DFT results

Mn2(CO3)3 (P1) by r2SCAN+U → saturation magnetisation μ_0M_s 0.26 T
KMgVBr6 (C2/c) by r2SCAN+U+rVV10 → saturation magnetisation μ_0M_s 0.084 T